Computed values

r2SCAN+rVV10 gives Nb lattice-matched in-plane to an Re(0001) substrate a lower principal misfit strain (positive if stretched) (against its own bcc (110)) of -16.5 %, a higher principal misfit strain (positive if stretched) (against its own bcc (110)) of 2.3 % and a biaxial misfit strain (positive if stretched) (against fcc (111) at the same volume per atom) of -6.2 %. r2SCAN+rVV10 gives Rh lattice-matched in-plane to an Nb(110) substrate a lower principal misfit strain (positive if stretched) (against its own fcc (111)) of 0.4 %, a higher principal misfit strain (positive if stretched) (against its own fcc (111)) of 23.0 % and a biaxial misfit strain (positive if stretched) (against bcc (110) at the same volume per atom) of 9.5 %. r2SCAN+rVV10 predicts that Rh lattice-matched in-plane to an Fe(110) substrate has a lower principal misfit strain (positive if stretched) (against its own fcc (111)) of -13.0 %, a higher principal misfit strain (positive if stretched) (against its own fcc (111)) of 6.6 % and a biaxial misfit strain (positive if stretched) (against bcc (110) at the same volume per atom) of -5.1 %. r2SCAN+rVV10 gives Zn lattice-matched in-plane to an V(110) substrate a lower principal misfit strain (positive if stretched) (against its own hcp (0001)) of -6.4 %, a higher principal misfit strain (positive if stretched) (against its own hcp (0001)) of 14.7 % and a biaxial misfit strain (positive if stretched) (against bcc (110) at the same volume per atom) of -2.5 %. r2SCAN+rVV10 gives Fe lattice-matched in-plane to an Re(0001) substrate a lower principal misfit strain (positive if stretched) (against its own bcc (110)) of -3.6 %, a higher principal misfit strain (positive if stretched) (against its own bcc (110)) of 18.0 % and a biaxial misfit strain (positive if stretched) (against fcc (111) at the same volume per atom) of 8.2 %. r2SCAN+rVV10 gives V lattice-matched in-plane to an Ir(111) substrate a lower principal misfit strain (positive if stretched) (against its own bcc (110)) of -8.9 %, a higher principal misfit strain (positive if stretched) (against its own bcc (110)) of 11.6 % and a biaxial misfit strain (positive if stretched) (against fcc (111) at the same volume per atom) of 2.3 %. r2SCAN+rVV10 gives pseudomorphic Fe on Au(111) a lower principal misfit strain (positive if stretched) (against its own bcc (110)) of 1.6 %, a higher principal misfit strain (positive if stretched) (against its own bcc (110)) of 24.4 % and a biaxial misfit strain (positive if stretched) (against fcc (111) at the same volume per atom) of 14.0 %. r2SCAN+rVV10 predicts that pseudomorphic Fe on monolayer h-BN has a lower principal misfit strain (positive if stretched) (against its own bcc (110)) of -12.4 %, a higher principal misfit strain (positive if stretched) (against its own bcc (110)) of 7.2 % and a biaxial misfit strain (positive if stretched) (against fcc (111) at the same volume per atom) of -1.7 %. r2SCAN+rVV10 predicts that a coherent epitaxial Nb layer on the clean WC(0001) surface with W as the outermost substrate layer has a lower principal misfit strain (positive if stretched) (against its own bcc (110)) of -11.7 %, a higher principal misfit strain (positive if stretched) (against its own bcc (110)) of 8.1 % and a biaxial misfit strain (positive if stretched) (against fcc (111) at the same volume per atom) of -0.9 %. r2SCAN+rVV10 gives Nb lattice-matched in-plane to an Ru(0001) substrate a lower principal misfit strain (positive if stretched) (against its own bcc (110)) of -18.1 %, a higher principal misfit strain (positive if stretched) (against its own bcc (110)) of 0.3 % and a biaxial misfit strain (positive if stretched) (against fcc (111) at the same volume per atom) of -8.1 %.